Formula & Space group & Functional & Bulk modulus [GPa] \\
\hline
TbMn4Al8 & No. 139 & r2SCAN & 96 \\